{"compound": "Mo2CrRuN4", "space_group": "P-3m1", "system": "C dopant on a N site (next to 3 Mo and 3 Ru), 1 in 16", "method": "DFT (PBEsol)", "ΔE_sub [eV]": 0.17}
{"compound": "Sr2AuZn3", "space_group": "Fmmm", "system": "Cd dopant on a Zn site (site 2 of 2), 1 in 18", "method": "r2SCAN meta-GGA", "ΔE_sub [eV]": 0.01}